Simulation summary

Q: What does rev-vdW-DF2 give for solid Cr(C10H15N)(CO)3 (C10H15N has SMILES CC(c1ccccc1)N(C)C) (crystallizing as discrete molecules in P212121, with Z = 4 for the primitive cell) (remark: this method missed its lab check on differences between like compounds; probably too high, as the crystal has no thermal expansion or disorder)?
A: The ΔS_subl (T = 298 K, P = 1 bar) is 227 J/(mol K).

Q: What does rev-vdW-DF2 give for solid Cr(tBu-amd)2(C4H6N3) (C4H6N3 has SMILES Cc1n[n-]c(C)n1) (molecular crystal, space group C2/c, 2 formula units per primitive cell) (remark: this method missed its lab check on differences between like compounds; probably too high, as the crystal has no thermal expansion or disorder)?
A: The ΔS_subl (T = 298 K, P = 1 bar) is 260 J/(mol K).